First-principles data

Crystal; Space group; Case; Theory; Calculated direct gap Eg,dir [eV]
LiSiNO; Pca21; (100) surface, 10.5 Å film; HSE06@PBE; 5.058
MoSeTe; P63mc, No. 186; free-standing 2D crystal, layer number N = 1; HSE06@PBE; 1.891